Calculated properties

crystal & space group & case & method & energy relative to the unstrained structure [meV/atom] & ⟨σ$_∥$⟩ (tension positive) [GPa] \\
\hline
LaAuGa$_6$ & #123 & (100) in-plane biaxial strain of +2% & PET-OMat-S (machine-learned potential) & 3.717 & 1.445 \\